SVPO (space group C2/m) was studied in r2SCAN + spin-orbit coupling (remark: The holes are so heavy that they may hop rather than move in bands, which the calculation assumes), where its intrinsic conductivity per unit relaxation time (σ/τ) at T = 900 K equals 6e-05 ×10¹⁸ per Ω m s.
Within HSE06 + spin-orbit coupling, the titanium nickel aluminum antimonide Ti2Ni2AlSb (space group I-42d) is found to have an undoped electrical conductivity over relaxation time along the a axis at 600 K of 0.010 ×10¹⁸ per Ω m s, an undoped electrical conductivity over relaxation time along the a axis at 900 K of 0.22 ×10¹⁸ per Ω m s, a ratio of c-axis electrical conductivity to relaxation time at 600 K without doping of 0.0085 ×10¹⁸ per Ω m s and a ratio of c-axis electrical conductivity to relaxation time at 900 K without doping of 0.19 ×10¹⁸ per Ω m s.
Cu2ZnSiTe2S2 (space group C2) was studied in HSE06 + spin-orbit coupling, where its undoped electrical conductivity over relaxation time along the best-conducting direction at 900 K equals 0.00021 ×10¹⁸ per Ω m s, its undoped electrical conductivity over relaxation time along the second principal axis at 900 K equals 0.00019 ×10¹⁸ per Ω m s and its relaxation-time-normalized conductivity at 900 K (undoped, third-highest principal value) equals 0.00017 ×10¹⁸ per Ω m s.
the silver magnesium gallium selenide AgMgGaSe3 (space group Cm) was studied in r2SCAN + spin-orbit coupling (remark: The undoped crystal's own electrons and holes change the coefficient by 10 μV/K or more up to 10¹⁹ per cm³ at 900 K, and the second set's often at heavier doping and lower temperature too. Those values hang on the gap, and on giving electrons and holes the same relaxation time. r2SCAN usually makes a gap too narrow. HSE06 gives these bands a gap of 1.30 eV), where its intrinsic conductivity per unit relaxation time (σ/τ) at T = 600 K equals 0.0033 ×10¹⁸ per Ω m s and its intrinsic conductivity per unit relaxation time (σ/τ) at T = 900 K equals 0.069 ×10¹⁸ per Ω m s.
AgInSeS (space group I2_12_12_1) was studied in r2SCAN + spin-orbit coupling (remark: The undoped crystal's own electrons and holes change the coefficient by 10 μV/K or more up to 10¹⁸ per cm³ at 600 K and up to 10¹⁹ at 900 K, and the second set's often at heavier doping and lower temperature too. Those values, of which some even have their sign reversed, hang on the gap, and on giving electrons and holes the same relaxation time. r2SCAN usually makes a gap too narrow. HSE06 gives these bands a gap of 1.23 eV), where its undoped electrical conductivity over relaxation time along the a axis at 600 K equals 0.0077 ×10¹⁸ per Ω m s, its undoped electrical conductivity over relaxation time along the a axis at 900 K equals 0.13 ×10¹⁸ per Ω m s, its relaxation-time-normalized electrical conductivity of the undoped crystal parallel to the b axis at 600 K equals 0.0067 ×10¹⁸ per Ω m s, its relaxation-time-normalized electrical conductivity of the undoped crystal parallel to the b axis at 900 K equals 0.11 ×10¹⁸ per Ω m s, its ratio of c-axis electrical conductivity to relaxation time at 600 K without doping equals 0.0081 ×10¹⁸ per Ω m s and its ratio of c-axis electrical conductivity to relaxation time at 900 K without doping equals 0.13 ×10¹⁸ per Ω m s.
Within HSE06 + spin-orbit coupling, TlPt2S3 (space group P-3m1) is found to have an undoped electrical conductivity over relaxation time along the a axis at 900 K of 0.0018 ×10¹⁸ per Ω m s and a ratio of c-axis electrical conductivity to relaxation time at 900 K without doping of 0.0032 ×10¹⁸ per Ω m s.
Within r2SCAN + spin-orbit coupling, wurtzite boron monophosphide (space group P6_3mc) is found to have an undoped electrical conductivity over relaxation time along the a axis at 600 K of 4.8e-05 ×10¹⁸ per Ω m s, an undoped electrical conductivity over relaxation time along the a axis at 900 K of 0.0051 ×10¹⁸ per Ω m s, a ratio of c-axis electrical conductivity to relaxation time at 600 K without doping of 5.3e-05 ×10¹⁸ per Ω m s and a ratio of c-axis electrical conductivity to relaxation time at 900 K without doping of 0.0047 ×10¹⁸ per Ω m s.
Zn2Si2As3P (space group C2) was studied in r2SCAN + spin-orbit coupling, where its intrinsic conductivity per unit relaxation time (σ/τ) at T = 900 K equals 0.0016 ×10¹⁸ per Ω m s.
Within HSE06 + spin-orbit coupling, Ag2HgGeTe4 (space group I-4) is found to have an intrinsic conductivity per unit relaxation time (σ/τ) at T = 300 K of 0.0016 ×10¹⁸ per Ω m s, an intrinsic conductivity per unit relaxation time (σ/τ) at T = 600 K of 0.10 ×10¹⁸ per Ω m s and an intrinsic conductivity per unit relaxation time (σ/τ) at T = 900 K of 0.46 ×10¹⁸ per Ω m s.
Within HSE06 + spin-orbit coupling, SnIrS (space group P21/c) is found to have an intrinsic conductivity per unit relaxation time (σ/τ) at T = 600 K of 0.0054 ×10¹⁸ per Ω m s and an intrinsic conductivity per unit relaxation time (σ/τ) at T = 900 K of 0.10 ×10¹⁸ per Ω m s.
Within r2SCAN + spin-orbit coupling, Ag2HgSiSe3S (space group Cm) (remark: The undoped crystal's own electrons and holes change the coefficient by 10 μV/K or more up to 10¹⁸ per cm³ at 600 K and up to 10¹⁹ at 900 K, and the second set's often at heavier doping and lower temperature too. Those values, of which some even have their sign reversed, hang on the gap, and on giving electrons and holes the same relaxation time. r2SCAN usually makes a gap too narrow. HSE06 gives these bands a gap of 1.21 eV) is found to have an intrinsic conductivity per unit relaxation time (σ/τ) at T = 600 K of 0.0083 ×10¹⁸ per Ω m s and an intrinsic conductivity per unit relaxation time (σ/τ) at T = 900 K of 0.13 ×10¹⁸ per Ω m s.
Within r2SCAN + spin-orbit coupling, the silver indium aluminum oxide Ag2InAlO4 (space group P-3m1) (remark: The undoped crystal's own electrons and holes change the coefficient by 10 μV/K or more up to 10¹⁸ per cm³ at 900 K, and the second set's often at heavier doping and lower temperature too. Those values hang on the gap, and on giving electrons and holes the same relaxation time. r2SCAN usually makes a gap too narrow. HSE06 gives these bands a gap of 2.03 eV) is found to have an undoped electrical conductivity over relaxation time along the a axis at 900 K of 0.016 ×10¹⁸ per Ω m s and a ratio of c-axis electrical conductivity to relaxation time at 900 K without doping of 0.020 ×10¹⁸ per Ω m s.